Simulation summary

We ran r2SCAN on HgBaSe₂ (Pmc2₁) and found that its net magnetic moment μ is 0.00 Bohr magnetons per atom.

When HgRbAs(11-24) (P6₃/mmc) is calculated with r2SCAN, the E_surf is 0.29 J m-2.

When Ga₅Sc₃O₁₂ (Ia-3d) is calculated with HSE06 (on a learned potential's structures, which DFT didn't relax again where its forces were small, with any size correction from that potential's own relaxations, and in HSE06's lattice), the HSE06 migration barrier of interstitial Cu along the lowest-energy path is 0.734 eV.

We ran r²SCAN+rVV10 on VRb₂O₃ (Cmcm) and found that its formation enthalpy is -2.38 eV/atom.

When the Pt_Y defect in Y₂Mo₃O₁₂ (yttrium molybdate) (Pba2) is calculated with r²SCAN, against HSE06's band edges, the donor CTL below the CB minimum is 3.00 eV, the acceptor ionization energy is 2.07 eV and the trap depth of the deepest defect level, relative to the nearest band edge is 2.07 eV.

When the Cuᵢ defect in Sb₂SiTe₄ (R-3m) is calculated with the study of a defect (r²SCAN+rVV10, against HSE06's band edges), the defect formation energy E_f (EF at midgap, most favorable chemical potentials) is 0.81 eV and the interstitial formation energy at mid-gap (elemental reference) is 0.71 eV.

We ran r2SCAN on InZnPd(101) (Pnma) (remark: on (101), O next to In, H to Pd) and found that its DFT-r2SCAN reaction barrier for H₂O dissociation starting from the free molecule and clean surface is 0.43 eV, its r²SCAN barrier height ΔE‡ for dissociating adsorbed H₂O is 0.88 eV and its H₂O dissociation TS energy (r2SCAN) is 0.431 eV.

We ran r²SCAN+rVV10 on MoTiC₂ (R-3m) and found that its crystallographic density Dx is 6.88 g/cm^3, its energy above the convex hull of competing phases is 109 meV/atom, its cohesive energy of the solid is 7.13 eV/atom and its DOS at the Fermi level is 0.31 per eV per atom.

When B20 cobalt monosilicide is calculated with r2SCAN, the V/N is 10.5 A^3/atom.

We ran HSE06+D3 on CaGeN2 (I-42d) and found that its calculated band gap is 4.26 eV.

When Hf2TaMn3 (P63/mmc) is calculated with r²SCAN+rVV10, the largest local moment is 2.77 μB, the magnetic polarization J is 0.00 T, the magnitude of the spin polarisation P at the Fermi energy is 0.00 % and the magnetic energy difference ΔE = E_other − EFM (lowest-energy other order) is -32 meV per magnetic atom.

When Ti2MoIn (Fm-3m) is calculated with r2SCAN, the G-modulus is 42 GPa and the Young's modulus is 115 GPa.

We ran r2SCAN on Gd3Y5O12 (R-3) and found that its bulk modulus K is 146 GPa.

We ran r²SCAN+rVV10 on Hf2Al3 (Fdd2) and found that its V/N is 17.8 A^3/atom.

When V7Zn (R-3m) is calculated with r2SCAN (remark: the magnetic order is undecided), the net magnetic moment μ is 0.06 Bohr magnetons per atom.

When the Cu_Hg defect in Hg₂MgS₃ (Imm2) is calculated with the study of a defect (r²SCAN+rVV10, against HSE06's band edges, with one trapped carrier's self-interaction removed), the defect formation energy E_f (EF at midgap, most favorable chemical potentials) is 0.40 eV and the defect formation energy at mid-gap on the lowest-energy site under the most favorable growth conditions is 0.40 eV.